When MgS (Fm-3m) is measured, the formation enthalpy is -84.39 kcal/mol (298 K). PBE+D3 predicts that MgS [P6_3mc] (remark: doubtful: it includes the strain energy of another functional's geometry) has an enthalpy of formation of -1.5 eV/atom. PW91 predicts that GeSi2 [C2/m] (ε_biax = -3% in the (001) plane) has a strain energy of 21.67 meV atom⁻¹ and a mean in-plane stress (negative in compression) of -5.479 GPa.